First-principles data

RbHoO2(10-14) on niobium pentoxide (111)
functional: r2SCAN+rVV10
interface separation energy: 1.35 J/m²
shortest interfacial contact distance: 1.87 Å
interface dipole potential: -1.85 eV

rock-salt niobium nitride (100) on germanium monosulfide (100)
functional: r2SCAN+rVV10
remark: this method failed a lab check: work of separation
interface separation energy: 0.919 J/m²

nickel(110) on nickel monosilicide (001)
functional: r2SCAN+rVV10
interface separation energy: 4.35 J/m²
shortest interfacial contact distance: 2.27 Å
work function of Ni minus that of NiSi: -0.282 eV

bismuth phosphate (0001) on molybdenum diselenide (0001)
functional: r2SCAN+rVV10
interface separation energy: 0.307 J/m²
shortest interfacial contact distance: 3.06 Å
interface dipole potential: 0.0268 eV